monoclinic TiNbMo₂ (space group #12), under +4.5% shear between [001] and [010] / PET-OMat-S (machine-learned potential) (remark: without LO-TO splitting) / highest optical phonon frequency at Γ: 248 cm^-1
trigonal CaZn₂As₂ (space group #164) / PET-MAD-S 1.6 (machine-learned potential) (remark: without LO-TO splitting) / highest optical phonon frequency at Γ: 211 cm^-1